Computed values

compound & symmetry & system & functional & log₁₀ D*(Cu) (value or upper bound, 600 K, 4% Cu vacancies, MD with a DFT-corrected MLIP) [cm²/s] & log10 partial ionic conductivity of copper at 600 K with 4% of Cu sites unoccupied (DFT-corrected force-field MD, value or upper bound) [S/cm] \\
\hline
KCu3Te2 & C2/m & element: Cu, temperature: 600, vacancies: 4 & PET-MAD corrected by r2SCAN+rVV10, by classical dynamics & -6.69 & -1.64 \\